Simulation summary

monoclinic Sr₄TiSnO₈ [#12] by HSE (remark: doubtful: it includes the strain energy of another functional's geometry) → ΔH_mix relative to Sr₂SnO₄ (Cmce) and Sr₂TiO₄ (Cmce) 5.434 meV atom⁻¹